## amorphous Ga-Zn oxide (Ga:Zn = 1:1), O atom (of a hydroxyl; neighbours Ga at 1.89 Å (which has 4 O), Ga at 1.92 Å (4 O); H at 0.982 Å; 0.98 Å from the defect) at interstitial H (charge +1; as a hydroxyl; nearest metals Ga at 2.4 Å, Ga at 2.5 Å, Ga at 2.6 Å, Zn at 2.9 Å and Zn at 3.1 Å), 1 eV broadening, energy scale calibrated to ZnO's measured peak
r²SCAN with half a core hole results
remark: not checked against measurements; a learned potential made the glass; includes a lasting rearrangement of the glass
peak cross-section of the O K-edge absorption (the only peak): 1.56 Mb

## amorphous Ga-Zn oxide (Ga:Zn = 5:1), O atom (neighbours Ga at 1.78 Å (which has 4 O), Zn at 1.95 Å (5 O), Zn at 1.97 Å (4 O); 3.54 Å from the defect) at an O vacancy (charge 0; the missing O was bonded to 3 Ga and 1 Zn; nearest metals Ga at 1.6 Å, Ga at 1.8 Å, Ga at 2.1 Å, Zn at 2.7 Å and Ga at 3.5 Å), 1 eV broadening, energy scale calibrated to ZnO's measured peak
r²SCAN with half a core hole results
remark: not checked against measurements; a learned potential made the glass
peak cross-section of the O K-edge absorption (1st of 2 peaks): 0.93 Mb
peak cross-section of the O K-edge absorption (2nd of 2 peaks): 1.04 Mb